r²SCAN+rVV10 gives pseudomorphic Co on TiN(111) with 1 ML O in place of the next N layer an equibiaxial mismatch strain εxx = εyy relative to the film's own hcp (0001) (tensile > 0) of 21.2 %.
r²SCAN+rVV10 gives a coherent epitaxial Ni film on Ir(111) an epitaxial strain vs. relaxed fcc (111) of the film material (tension > 0) of 10.6 %.
r²SCAN+rVV10 predicts that a coherent epitaxial Rh film on Pt(110) has an epitaxial strain vs. relaxed fcc (110) of the film material (tension > 0) of 3.6 %.
r²SCAN+rVV10 predicts that a coherent epitaxial Ir film on Ag(100) has an epitaxial strain vs. relaxed fcc (100) of the film material (tension > 0) of 6.3 %.
r²SCAN+rVV10 predicts that a coherent epitaxial Os film on Cu(100) has an epitaxial strain relative to fcc (100) at the same volume per atom (positive = tensile) of -6.7 %.
r²SCAN+rVV10 predicts that a coherently strained Zn film on a WSe2 monolayer has an equibiaxial mismatch strain εxx = εyy relative to the film's own hcp (0001) (tensile > 0) of 27.2 % and an epitaxial strain relative to fcc (111) at the same volume per atom (positive = tensile) of 21.3 %.
r²SCAN+rVV10 predicts that pseudomorphic Pd on Nb(100) has an epitaxial strain vs. relaxed fcc (100) of the film material (tension > 0) of 19.7 % and a film strain from lattice misfit, bcc (100) at the same volume per atom as the unstrained state (positive for tension) of 6.7 %.
r²SCAN+rVV10 predicts that Ru grown pseudomorphically on the clean ZrN(100) surface has a film strain from lattice misfit, bcc (100) at the same volume per atom as the unstrained state (positive for tension) of 8.2 %.
r²SCAN+rVV10 gives pseudomorphic Ru on clean Ti-terminated TiN(111) an equibiaxial mismatch strain εxx = εyy relative to the film's own hcp (0001) (tensile > 0) of 10.8 %.
r²SCAN+rVV10 gives pseudomorphic V on Al(100) a film strain from lattice mismatch, own BCC (100) reference (+ = tensile, − = compressive) of -5.2 %.
r²SCAN+rVV10 predicts that a coherent epitaxial Ir film on Mo(100) has an epitaxial strain vs. relaxed fcc (100) of the film material (tension > 0) of 15.9 % and a film strain from lattice misfit, bcc (100) at the same volume per atom as the unstrained state (positive for tension) of 3.3 %.
r²SCAN+rVV10 gives pseudomorphic Pd on clean Ti-terminated TiN(111) an epitaxial strain vs. relaxed fcc (111) of the film material (tension > 0) of 8.6 %.